Computed values

HfN [Fm-3m], Sb migration by the vacancy mechanism, on N's site, paired with a vacancy of N by RPBE on r²SCAN geometries (remark: the same calculation in r2SCAN missed its lab check) -> activation energy of diffusion at a fixed vacancy concentration 2.60 eV
SnO₂(110) (rutile), originally bare, carrying 14.0 adsorbed H per nm², removal of one surface atom as H2O(g), 1.29 nm² supercell by RPBE//r²SCAN+rVV10 (remark: not checked against measurements; a rebuilt layer, which a real surface needn't reach; an upper bound; electrons probably enter the slab's conduction band, so it's sensitive to the cell and method; sensitive to the slab's thickness) -> removal energy (at the easiest site found, with any ligands taken from the surface) 0.44 eV
zinc blende Ge₀.₅Si₀.₅ [F-43m, no. 216], Fe incorporated on the Si sublattice, ordered structure, charge state -2, 4 unpaired electrons, free-carrier scattering neglected, defect concentration 1 × 10²⁰ cm⁻³ by HSE06 (partly with r²SCAN force constants) + T-matrix and Boltzmann transport (remark: the same calculation in r2SCAN missed its lab check on dopants that give free carriers; leaves out scattering by the defect's spin or reorientation; the real, disordered material conducts heat much less well) -> mean phonon-defect scattering rate from the mass change alone (0.5 THz) 0.0014 ns⁻¹, mean phonon-defect scattering rate from the mass change alone (1 THz) 0.024 ns⁻¹, mean phonon-defect scattering rate from the mass change alone (1.5 THz) 0.15 ns⁻¹, mean phonon-defect scattering rate from the mass change alone (2 THz) 0.72 ns⁻¹, mean phonon-defect scattering rate from the mass change alone (3 THz) 8.8 ns⁻¹, mean phonon-defect scattering rate from the mass change alone (4 THz) 5.5 ns⁻¹
germanium (100)-(2×1) surface whose dimers each carry one OH and one H, with OH always on the same side of the row, etch step (*Ge)2(*GeH)Ge(OH) + HCl(g) → (*Ge)(*GeH)GeCl(OH) + *GeH (HCl breaking the Ge-Ge back bond), at the Ge (initially O 1.80 Å, Ge 2.44/2.45/2.52 Å) where the 2.45 Å bond breaks, 1.28 nm² cell area by HSE06-D3(BJ)//r²SCAN+rVV10 (remark: r2SCAN+rVV10 missed its lab check on barriers; a higher saddle may lie on the way; a lower path may exist; a proton is already shared or passed in the adsorbed state; the saddle covers only a later part of the step) -> activation barrier (from the adsorbed state) 2.36 eV
amorphous Ga-Zn oxide (Ga:Zn = 1:1), Ga atom (bonded to 5 O; 3.85 Å from the defect) at interstitial H (charge -1; as H on metal; nearest metals Zn at 1.6 Å, Zn at 1.7 Å, Ga at 3.2 Å, Ga at 3.2 Å and Ga at 3.5 Å) by HSE06 on r²SCAN geometries (remark: such values missed their lab check; a learned potential made the glass; usually not the lowest form at this charge; includes a lasting rearrangement of the glass) -> quadrupole coupling C_Q of ⁷¹Ga 10.9 MHz
protolytic elimination of HF from WOF₃I + HI to form WOF₂I₂ in the gas phase by ωB97M-V//ωB97X-D3(BJ) (remark: this method missed its lab check on activation energies) -> activation enthalpy at 298 K (from separated reactants, singlet path) 52.3 kJ/mol
surface reaction TaBr₅* → TaBr₄* + Br* over Si-terminated TaSi₂(10-12) with a preadsorbed Br density of 6.5 per nm², supercell area of 1.53 nm² by RPBE//rev-vdW-DF2 (remark: the clean surface was searched harder than the layer; only an estimate, as no saddle converged; it binds differently on the clean surface) -> energy of the transition state less that on the clean surface, both relative to the gas 2.03 eV
bare Ni(111) substrate, ordered monolayer of the thiol C11H24S (R-SH → RS* + ½ H2, R = undecyl), coverage 3.85 molecules nm⁻², 1 per surface cell by optB88-vdW on rev-vdW-DF2 geometries (remark: not checked against measurements; noisy by about 0.05 eV) -> work function of the uncoated surface 5.39 eV